Calculations on Ta₃RuAl₂C [#227] with r2SCAN yield a V_zz at the Ta nucleus of -18.1 ×10²¹ V/m², an asymmetry parameter of the electric field gradient at Ta of 0.68, a magnitude of the Ta quadrupole coupling constant of 1389 MHz, a highest ν_NQR(Ta) of 283 MHz, a V_zz at the Ru nucleus of -3.75 ×10²¹ V/m² and an asymmetry parameter of the electric field gradient at Ru of 0.00. Calculations on Mg₂Zr₂Ag [#139] with r2SCAN yield an elastic stiffness C11 of 120 GPa, an elastic stiffness C12 of 32.0 GPa, an elastic stiffness C13 of 54.7 GPa, an elastic stiffness C33 of 107 GPa, an elastic stiffness C44 of 57.5 GPa and an elastic stiffness C66 of 17.7 GPa. With r2SCAN, we obtain for Pb2PaZrO8 [Cmmm] an average volume per atom of 14.7 Å³ per atom. With r2SCAN, we obtain for La6Cu5Ga [Cmmm] an ε_2^inter(0.5 eV) of 75, an ε_2^inter(0.75 eV) of 40, an ε_2^inter(1 eV) of 27, an ε_2^inter(1.25 eV) of 22, an ε_2^inter(1.5 eV) of 21 and an ε_2^inter(2 eV) of 17. With r2SCAN, we obtain for MoCrNiRu [#47] a first-neighbor distance r(Cr–Ni) of 2.61 Å and a first-neighbor distance r(Mo–Ru) of 2.61 Å. With r2SCAN, we obtain for CsRb₄Zn₃F₁₂ [#229] an average volume per atom of 16.9 Å³ per atom. Calculations on NiAsO2 [R-3m] with r²SCAN+U yield a net spin moment of 0.44 Bohr magnetons per atom. With r2SCAN, we obtain for Mn₂InC [#194] a ⟨ε_2^inter⟩ (800–2500 nm) of 31. Calculations on Ba₅IrAg₂ [#15] with r2SCAN yield a first-neighbor distance r(Ba–Ir) of 3.01 Å and a first-neighbor distance r(Ba–Ag) of 3.33 Å. Calculations on Mn₆O₇F₅ [#5] with HSE06 yield a theoretical electronic band gap of 2.49 eV. Calculations on Ca₂MnTaO₆ [#14] with r²SCAN+U yield a site-averaged Mn spin moment (incl. induced contributions) of 4 μ_B. With r2SCAN, we obtain for Hf₂MnAg [#123] an electronic density of states N(E_F) with SO coupling of 0.61 per eV per atom. Calculations on Ru₃Rh₁₃ [#38] with r2SCAN yield an average volume per atom of 13.7 Å³ per atom. Calculations on MgTiAu₂ [#225] with r2SCAN yield a R at λ = 450 nm of 41 %, a R at λ = 550 nm of 45 %, a R at λ = 633 nm of 46 % and a R at λ = 650 nm of 46 %. With r2SCAN, we obtain for Ni5Al [C2/m] a J_s of 0.39 T and a spin polarisation at the Fermi level of -59 %. With HSE06, we obtain for Mn2O(PO4) [Pnma] a theoretical electronic band gap of 2.54 eV. With r2SCAN, we obtain for Sc₃Cu₈Zn [#160] a real part of the dielectric function at 633 nm of -4.6 and an absorptive part ε_2 of the complex permittivity for 633 nm light of 19. Calculations on ordered Ba₁.₅Ca₀.₅SnO₃ [#164] with r2SCAN yield an electron DOS mass m_de of 1.0 m_0, a conduction band effective density of states N_c at 300 K of 2.7e+19 cm^-3, a CB1–CB2 separation of 1.96 eV, an effective mass (holes) of 0.91 m_0, an effective hole mass for density of states calculations of 0.93 m_0 and a valence band effective density of states N_v at 300 K of 2.2e+19 cm^-3. Calculations on YFe2Co2 [I4/mmm] with r2SCAN yield an Y 4d contribution to N(E_F) in states per eV per Y atom of 0.64, a Fe 3d contribution to N(E_F) in states per eV per Fe atom of 0.39 and a Co 3d contribution to N(E_F) in states per eV per Co atom of 0.30. Calculations on TaCrPt₆ [#123] with r2SCAN yield an electronic density of states N(E_F) with SO coupling of 0.63 per eV per atom and a cohesive energy including spin-orbit coupling of 5.79 eV per atom. Calculations on Sr₂Ag₅Zn₄ [#69] with r2SCAN yield a bare plasma frequency ω_pl of 4.64 eV, an rms electron group velocity at E_F of 6.72 ×10⁵ m/s, a bulk resistivity × electron mean free path of 17.1 ×10⁻¹⁶ Ω m², a smallest intraband plasma frequency of 4.22 eV, a largest principal value of ω_p of 5.12 eV and a figure of merit ρλ along the optimal transport axis of 13.9 ×10⁻¹⁶ Ω m². Calculations on La₄Ir₂Ag₅ [#10] with r2SCAN yield an occupation n_4d per Ag atom of 9.8 and an occupied Ag 4d band centre relative to E_F of -4.98 eV. Calculations on Tl3PaU2Te6 [C2/m] with r²SCAN+rVV10 yield an electronic density of states N(E_F) with SO coupling of 0.36 per eV per atom. Calculations on La₃Pt₅Al₆ [#59] with r2SCAN yield an electronic density of states N(E_F) with SO coupling of 0.47 per eV per atom and a cohesive energy including spin-orbit coupling of 5.30 eV per atom.